Computed values

Q: What does rev-vdW-DF2//r²SCAN+rVV10 give for ClF3 adsorbed on α-cristobalite SiO2(101) with a mixed termination of 2.4 trimethylsiloxy and 2.4 OH nm⁻² (coverage 0.61 × 10¹⁴ cm⁻², molecular state) (remark: not checked against measurements; distant slab atoms move, so it may depend on the cell's size; one of several forms of this termination; at best metastable, as a reacted form is lower in r2SCAN+rVV10)?
A: The adsorption energy, defined as E(adsorbate/surface) − E(surface) − E(free adsorbate) is -0.66 eV.

Task: estimate the HSE06-D3//r²SCAN+rVV10 result for CF on fluorinated α-Al2O3(0001) with 15.3 bridging F/nm² (coverage 0.73 × 10¹⁴ cm⁻², molecular state) (remark: not checked against measurements; at best metastable, as a reacted form is lower in r2SCAN+rVV10).
Answer: adsorption energy, defined as E(adsorbate/surface) − E(surface) − E(free adsorbate) -0.14 eV

Task: estimate the r²SCAN+rVV10 result for Si(100)-(2×1) with one Cl on each dimer atom and adsorbed GaCl3 (coverage 0.85 × 10¹⁴ cm⁻², molecular state) (remark: not checked against measurements; counts from the monomer, though the vapour can be largely dimers).
Answer: adsorption energy, defined as E(adsorbate/surface) − E(surface) − E(free adsorbate) -0.41 eV

Task: estimate the HSE06-D3//r²SCAN+rVV10 result for HF on the aminated (001) surface of monoclinic HfO2, carrying 3.8 bridging NH2 and 3.8 bridging OH groups per nm² (coverage 0.95 × 10¹⁴ cm⁻², molecular state) (remark: not checked against measurements; the surface is metastable, as it has a lower form; at best metastable, as a reacted form is lower in r2SCAN+rVV10).
Answer: adsorption energy, defined as E(adsorbate/surface) − E(surface) − E(free adsorbate) -0.42 eV

Task: estimate the rev-vdW-DF2 result for Ru(C6H6)(chd) adsorbed on Ru(0001) precovered with 1.3 chd per nm² (1.59 nm² cell, chd: 1,3-cyclohexadiene) (remark: this method missed its lab check on clean surfaces; the search may have missed a lower arrangement of the layer).
Answer: energy of adsorption (negative = exothermic) -1.23 eV and adsorption energy relative to that on the clean surface (positive = destabilized) 0.53 eV